Computed values

| Formula | Case | Functional | Remark | Transition level ε(1+/1-) measured down from the CBM [eV] |
|---|---|---|---|---|
| nitrogen substituting for oxygen in amorphous InGaZnO₄ with a low density of 4.75 g/cm³ | site mean | HSE06 (relaxed in HSE06) | a learned potential made the glass; not checked against measurements, and a related check on crystals missed; the RPA puts such levels lower in energy | 1.00 |